Calculated properties

r2SCAN+D4, averaged at 300 K predicts that monoclinic scandium oxybromide in C2/m has an avg. m_h* of 1.45 m_e.